Q: What does r²SCAN give for Si in P63/mmc (hexagonal-diamond structure, in tension along [0001], other stresses relaxed) (remark: not checked against measurements)?
A: The engineering tensile strain at peak stress is 17.5 %.